DFT results

We ran DFT (PBE) on TiSi (space group Cmmm, #65) (uniaxial strain ε = -2.4% along [001]) and found that its volume is 14.6 Å3/atom.